Within DFT-r2SCAN, TiSe2 (P2_1/m, No. 11) is found to have a density of states within about 0.4 eV of the Fermi energy of 0.230 states/eV per atom and a highest Γ-point phonon frequency of the simulation cell of 318.1 1/cm.
Sr2AuP (R3m, No. 160) was studied in PET-OMAD-S (machine-learned potential) (remark: without LO-TO splitting), where its highest optical phonon frequency at Γ equals 218 1/cm.
NbMoAl (Imma, No. 74) was studied in DFT (LDA), where its density of states within about 0.2 eV of the Fermi energy equals 0.727 states/eV per atom.
Within DFT-PBEsol, Ga4S4TeSe (Imm2) is found to have an ε_s of 8.9.
ZnPb3Sn2Te6 (C2/m) was studied in DFT-HSE06, where its calculated E_g (direct) equals 0.780 eV.
Hf2ZrCN (R3m) was studied in DFT-r2SCAN, where its (ρλ)_c equals 17.00 10⁻¹⁶ Ω m².
Within DFT-PBEsol, AlRuPdIn (F-43m) is found to have an elastic constant C44 of 76.65 GPa, a Hill-averaged Poisson ratio of 0.373, an aggregate compressional wave velocity V_P of 5.055 km s⁻¹, an isotropic aggregate V_S of 2.276 km s⁻¹ and a θ_D from the mean sound velocity of 309.1 K.
Sr3CdIn2 (P4/mmm) was studied in SG4, where its heat of formation equals -0.37 eV per atom.
Within rVV10, InSnGaF6 (P3, No. 143) (remark: without LO-TO splitting) is found to have a highest optical phonon frequency at Γ of 483 1/cm.
Within DFT-PBEsol, Ta5V (Cmmm, No. 65) (+1.5% biaxial strain in the (010) plane) is found to have a lowest zone-centre optic mode frequency (negative when imaginary) of 80.14 1/cm.
Within DFT (LDA), Ti2AlAg (P4/mmm) is found to have an average volume per atom of 15.5 Å^3/atom.
Pb2ClF5 (I4mm, No. 107) was studied in DFT-r2SCAN, where its lowest zone-centre optic mode frequency (negative when imaginary) equals -41.06 1/cm.
KBiZr2O6 (P4mm) was studied in DFT-PBEsol, where its m_e* equals 1.50 m_0.
Within DFT-PBEsol, NbNi4Ga (C2/m, No. 12) (-2% biaxial strain in the (010) plane) is found to have a lowest zone-centre optic mode frequency (negative when imaginary) of 128.8 1/cm.
ZnHgSe2 (Cm, No. 8) was studied in DFT (LDA), where its heat of formation equals -0.43 eV per atom.
Within HSEsol+SOC, Ti2Pd2NiCuZn2 (P-4m2, No. 115) is found to have an average volume per atom of 13.5 Å^3/atom.